Calculated properties

Calculations on RhPdGaAl (P4mm) with r2SCAN meta-GGA yield a R(450 nm) of 35 %, a R(550 nm) of 44 %, a R(633 nm) of 51 % and a R(650 nm) of 53 %. Calculations on Pd5AuGa6 (Cmmm) with r2SCAN meta-GGA yield a R(450 nm) of 52 %, a R(550 nm) of 60 %, a R(633 nm) of 63 % and a R(650 nm) of 64 %.